First-principles data

Ca2Fe2Co3C4 in Fmmm; r²SCAN; bulk modulus: 197 GPa